DFT results

## Ti<sub>5</sub>CuGa<sub>4</sub> in P4/mmm
r2SCAN results
cell volume per atom: 15.2 A^3/atom

## Pd<sub>4</sub>AgSb in C2/m
r2SCAN results
imaginary dielectric function ε<sub>2</sub> (interband only) at 3 eV: 10
imaginary dielectric function ε<sub>2</sub> (interband only) at 5 eV: 5.9